Simulation summary

CaZn11 (I41/amd) by phonons alone in r2SCAN, at 300 K => mean free path of electrons at 300 K in r2SCAN, with any correction for spin-orbit coupling 16.4 nm, phonon-limited resistivity at 300 K 15.52 μΩ cm